Simulation summary

Calculations on rocksalt vanadium carbide (Fm-3m) with WC yield a density of states within about 0.2 eV of the Fermi level of 0.554 states/eV per atom and a mean Fermi velocity of 4.721 10⁵ m/s.
Calculations on antiperovskite Sc3InC (Pm-3m) with PET-MAD-S 1.6 (machine-learned potential) (remark: without LO-TO splitting) yield a top optical phonon of 459 cm⁻¹.